DFT results

gas-phase reaction BH2OH → BHOH + H / PBE0-D3(BJ) (remark: not checked against measurements) / reaction enthalpy at 298 K 416.9 kJ/mol / reaction entropy at 298 K and 1 bar 116 J/(mol K)
gas-phase silylation Ru(EtCp)(dmpd) + SiH4 → Ru(SiH3)(dmpd) + EtCpH, EtCpH: 1-ethylcyclopentadiene, dmpd: 2,4-dimethylpentadienyl / PW6B95-D3(BJ)//ωB97X-D3(BJ) (remark: not checked against measurements) / reaction enthalpy at 298 K 265.5 kJ/mol
gas-phase reaction Al(N(CH3)2)2(EtCp) → Al(cyclo[C(CH2CH2)CHCHCHCH])(N(CH3)2) + HN(CH3)2 / RPBE//PBE0-D3(BJ) (remark: not checked against measurements) / reaction enthalpy at 298 K 81.5 kJ/mol
gas-phase reaction Ir(EtCp)(chd) → Ir(chd) + EtCp, chd: 1,3-cyclohexadiene / RPBE//PBE0-D3(BJ) (remark: not checked against measurements) / reaction enthalpy at 298 K 414.5 kJ/mol